Simulation summary

Task: estimate the r2SCAN+rVV10 result for Li2Sn(OH)6·2H2O (P21/c).
Answer: incompressibility 49 GPa